Task: estimate the transition-state theory on RPBE with PBEsol's prefactor result for a single Sb adatom at an A step (with a square microfacet) of Rh(111) (remark: the same calculation in r2SCAN+rVV10 missed its lab check on barriers; the prefactor is assumed, and may be tenfold off).
Answer: exchange rate per path for step descent at 25 °C 350 s⁻¹, exchange rate per path for step descent at 100 °C 32000 s⁻¹, exchange rate per path for step descent at 250 °C 5.5e+06 s⁻¹ and exchange rate per path for step descent at 400 °C 9.5e+07 s⁻¹